Computed values

Sc6GeAs2Te3 (P-1), v_Sc⁰ center (next to 3 As and 3 Te), 36-atom cell, from the pure elements by HSE06 (remark: doubtful: it includes the strain energy of another functional's geometry) -> formation energy 2.02 eV
Ba2Au3AgGa4 (P-4m2), v_Ba⁰ center, 30-atom cell, from the pure elements by PBEsol -> formation energy 3.32 eV
Sb6S4Te5, v_Sb⁰ center (site 5 of 6) in a sheet, 30-atom cell, from the pure elements by r2SCAN -> formation energy 1.13 eV
Sr2AgCu3As4 (P-4m2), neutral As vacancy (site 2 of 3), 30-atom cell, from the pure elements by r2SCAN+D3(BJ) -> formation energy 0.73 eV
ordered Ta0.5Nb0.5Co2 (P-6m2), v_Co⁰ center (site 3 of 3), 36-atom cell, from the pure elements by PET-OMat-S (machine-learned potential) -> formation energy 1.99 eV
Zr2GaN (P6_3/mmc), v_Ga⁰ center, 32-atom cell, from the pure elements by r2SCAN+SOC (remark: doubtful) -> formation energy 2.71 eV
ordered GaP0.5As0.5 (P1), As_P⁰ center (site 2 of 4), 32-atom cell, from the pure elements by HSE06 (remark: doubtful: it includes the strain energy of another functional's geometry) -> formation energy 0.13 eV
SnClBr (Pnma), v_Sn⁰ center, 24-atom cell, from the pure elements by r2SCAN+rVV10 -> formation energy 2.40 eV